DFT results

an O vacancy with added N near the interface of amorphous HfO2 on amorphous InGa3Zn2O8, 1.4 Å into the amorphous InGa3Zn2O8 from interface 1
functional: HSE06
remark: one site in one model; a metastable level; the glass itself may hold the carrier; includes a wider rearrangement of the stack; an unsure charge correction; this method missed its lab check
defect level (+2/+1) above E_V of a-InGa3Zn2O8: 2.47 eV